| crystal | symmetry | theory | remark | result |
|---|---|---|---|---|
| monoclinic Ge<sub>5</sub>P<sub>6</sub>(100) surface | C2/m, #12 | r2SCAN meta-GGA | may be polar | surface energy 0.28 J/m² |
| tetragonal MnRhO<sub>4</sub> | P-42<sub>1</sub>m, #113 | r2SCAN+U | - | density 6.25 g/cm³; states at Fermi level 0.069 per eV per atom |
| monoclinic YAsO<sub>3</sub> | P2<sub>1</sub>/c, #14 | HSE06 hybrid DFT | - | calculated least direct gap 5.23 eV; calculated band gap with spin-orbit coupling 5.14 eV |
| Cs3InSb2 | P-1 | r2SCAN+rVV10 | - | net moment 0.00 μB per atom |